DFT results

Task: estimate the r²SCAN result for In5Te (Cmmm).
Answer: intensity reflection coefficient at 450 nm 77 %, intensity reflection coefficient at 550 nm 78 %, intensity reflection coefficient at 633 nm 77 % and intensity reflection coefficient at 650 nm 77 %

Q: What does r²SCAN give for NiPtGa4 (P4/mmm)?
A: The intensity reflection coefficient at 450 nm is 45 %, the intensity reflection coefficient at 550 nm is 51 %, the intensity reflection coefficient at 633 nm is 71 % and the intensity reflection coefficient at 650 nm is 75 %.

Q: What does r²SCAN give for intermetallic Sr2Ca2Ga3 (C2/m)?
A: The intensity reflection coefficient at 450 nm is 54 %, the intensity reflection coefficient at 550 nm is 59 %, the intensity reflection coefficient at 633 nm is 61 % and the intensity reflection coefficient at 650 nm is 60 %.

Task: estimate the r²SCAN result for Nb4GaSi (niobium gallium silicide) (P4/mcc).
Answer: intensity reflection coefficient at 450 nm 55 %, intensity reflection coefficient at 550 nm 55 %, intensity reflection coefficient at 633 nm 57 % and intensity reflection coefficient at 650 nm 57 %

Task: estimate the r²SCAN result for CrFe3B2 (chromium iron boride) (Fmm2).
Answer: intensity reflection coefficient at 450 nm 57 %, intensity reflection coefficient at 550 nm 58 %, intensity reflection coefficient at 633 nm 56 % and intensity reflection coefficient at 650 nm 57 %

Task: estimate the r²SCAN result for intermetallic Ta5WMn4 (P4/mmm).
Answer: intensity reflection coefficient at 450 nm 58 %, intensity reflection coefficient at 550 nm 58 %, intensity reflection coefficient at 633 nm 58 % and intensity reflection coefficient at 650 nm 58 %

Q: What does r²SCAN give for intermetallic ScPt2Ga (P63/mmc)?
A: The intensity reflection coefficient at 450 nm is 44 %, the intensity reflection coefficient at 550 nm is 45 %, the intensity reflection coefficient at 633 nm is 48 % and the intensity reflection coefficient at 650 nm is 49 %.

Task: estimate the r²SCAN result for Ca2GeSi2 (C2/m).
Answer: intensity reflection coefficient at 450 nm 42 %, intensity reflection coefficient at 550 nm 39 %, intensity reflection coefficient at 633 nm 42 % and intensity reflection coefficient at 650 nm 43 %